r²SCAN predicts that Mn₅Si (110) in Cmmm (terminated by Mn over Mn, Mn and Si) has a WF of 3.82 eV. r2SCAN with HSE06 band edges predicts that V_B in Lu₃B₅O₁₂ in Pmna (site 8i at 0.2 0.47 0.85) (remark: further charges may be stable) has a ZPL energy for electron capture by the -2 charge state of 4.49 eV, a structural relaxation energy after a defect of charge -2 captures an electron of 1.02 eV, an average phonon energy ⟨ħω⟩ for electron trapping at a defect of charge -2 of 71 meV, a lower bound on the Huang–Rhys factor S for electron capture in charge state -2 of 14.3, a configuration-coordinate crossing-point barrier for electron capture by the -2 charge state of 2.94 eV and a vertical emission energy for radiative electron capture by the -2 state of 3.47 eV.